DFT results

- MoC (P-6m2), Si migration by the vacancy mechanism, on C's site, paired with a vacancy of C: RPBE on r²SCAN geometries (remark: the same calculation in r2SCAN missed its lab check) Q at fixed vacancy concentration 2.10 eV
- Nb4N3 (No. 139), vacancy-mediated Ta diffusion, on Nb's site, paired with a vacancy of Nb: r²SCAN (remark: this method missed its lab check) Q at fixed vacancy concentration 3.52 eV
- tantalum nitride (No. 189), vacancy-mediated Ge diffusion, on Ta's site, paired with a vacancy of Ta: optB86b-vdW on r²SCAN geometries (remark: the same calculation in r2SCAN missed its lab check; may not be converged with the cell's size; a structure wasn't relaxed in its final electronic state) Q at fixed vacancy concentration 4.40 eV
- niobium trialuminide (No. 139), vacancy-mediated Mg diffusion, on Al's site, paired with a vacancy of Al: optB86b-vdW on r²SCAN geometries (remark: the same calculation in r2SCAN missed its lab check) Q at fixed vacancy concentration 0.98 eV
- NiAl (Pm-3m), Y migration by the vacancy mechanism, on Al's site, paired with a vacancy of Al: optB86b-vdW on r²SCAN geometries (remark: the same calculation in r2SCAN missed its lab check) Q at fixed vacancy concentration 1.39 eV
- TiSi2 (Cmcm), Co migration by the vacancy mechanism, on Si's site, paired with a vacancy of Si, axes a < c < b: RPBE on r²SCAN geometries (remark: the same calculation in r2SCAN missed its lab check) Q at fixed vacancy concentration 1.31 eV
- tantalum diboride (No. 191), vacancy-mediated K diffusion, on Ta's site, paired with a vacancy of Ta: optB86b-vdW on r²SCAN geometries (remark: the same calculation in r2SCAN missed its lab check) Q at fixed vacancy concentration 6.35 eV
- Al3Ru2 (No. 139), vacancy-mediated Li diffusion, on Al's site, paired with a vacancy of Al: PBEsol on r²SCAN geometries (remark: the same calculation in r2SCAN missed its lab check; an upper bound) Q at fixed vacancy concentration 0.89 eV
- ScAl (Pm-3m), Cu migration by the vacancy mechanism, on Sc's site, paired with a vacancy of Sc: optB86b-vdW on r²SCAN geometries (remark: the same calculation in r2SCAN missed its lab check; the whole cell distorts, so it may depend on the cell's size; may not be converged with the cell's size; an upper bound) Q at fixed vacancy concentration 1.50 eV
- AlTa2C (No. 194), vacancy-mediated Pt diffusion, on Al's site, paired with a vacancy of Al: PBEsol on r²SCAN geometries (remark: the same calculation in r2SCAN missed its lab check) Q at fixed vacancy concentration 0.76 eV
- Al3Ni2 (No. 164), vacancy-mediated Ge diffusion, on Al's site, paired with a vacancy of Al: optB86b-vdW on r²SCAN geometries (remark: the same calculation in r2SCAN missed its lab check; an upper bound) Q at fixed vacancy concentration 0.53 eV
- NbSi2 (P6222), Pd migration by the vacancy mechanism, on Nb's site, paired with a vacancy of Nb: optB86b-vdW on r²SCAN geometries (remark: the same calculation in r2SCAN missed its lab check; an upper bound) Q at fixed vacancy concentration 4.39 eV